According to LDA, the cobalt sulfide Co2S25 (space group P1) (close pair) has a cell spin magnetic moment of 2.001 Bohr magnetons and a maximum atom-resolved spin moment of 1.520 Bohr magnetons.
According to r2SCAN, Mn6BSiGe (space group P-6) has a calculated band-gap energy of 0.00 eV.
According to PBEsol+D3(BJ), the (0001) facet of lithium arsenide Li3As (space group P6_3/mmc) (3.9 Å film) has an ionization energy of 2.46 eV.
According to r2SCAN, the (0001) facet of Mg-Zn-Al compound Mg3ZnAl3 (space group P6_3/m) (11.7 Å film) has a calculated band-gap energy of 0.00 eV.
At the HSE06 level, Ga substituting for Ge (next to 2 Ge and 2 Si) in Sn2Ge3Si7 (space group Cm) (1 in 9) shows a calculated width of the largest electronic gap close to EF of 0.644 eV and a calculated HOMO-LUMO energy gap ΔEHL of 0.000 eV.
At the r²SCAN+SOC level, a neutral V_{Bi} center (9-fold site) in barium calcium bismuth fluoride Ba2Ca4Bi3F2 (space group I4/mmm) (33-atom cell, from the pure elements) (remark: doubtful: it includes the strain energy of another functional's geometry) shows a ΔEf of 4.11 eV.
According to r2SCAN, ordered Ba0.5Ca0.5Au (space group P4/mmm) has a D(E) averaged from about 0.2 eV below to about 0.2 eV above EF of 0.667 states/eV per atom and an avg. Fermi velocity vF of 5.304 10⁵ m/s.
At the r²SCAN+SOC level, a neutral Se_{i} center in ordered CdSe0.625Te0.375 (space group P3m1) (48-atom cell, from the pure elements) (remark: doubtful: it includes the strain energy of another functional's geometry) shows a ΔEf of 1.29 eV.
At the PBEsol level, a neutral V_{O} center (next to 1 U) in a sheet of UB2O6 (27-atom cell) (remark: doubtful: the run may have ended in a false, metastable or unconverged electronic or spin state) shows a work function of 5.31 eV.
According to HISS, wurtzite-stannite CdCu2GeSe4 has a calculated band-gap energy of 1.45 eV. When CdCu2GeSe4 (Pmn21) is measured, the band gap is 1.2 eV (wurtz-stannite, 300 K, direct).
According to SCAN+rVV10, a neutral V_{Sn} center in Ag-Sn compound AgSn4 (space group C2/m) (30-atom cell, Sn-rich) (remark: doubtful: it includes the strain energy of another functional's geometry) has a ΔEf of 0.33 eV.
At the HSE06 level, a neutral As_{i} center in Al2Ga6N3As5 (space group P1) (32-atom cell, from the pure elements) (remark: doubtful: it includes the strain energy of another functional's geometry) shows a ΔEf of 2.55 eV.